Task: estimate the DFT-PBEsol result for a neutral Te vacancy (site 1 of 4) in a sheet of Sb4AsTe4Br (20-atom cell) (remark: doubtful).
Answer: IP 5.3 eV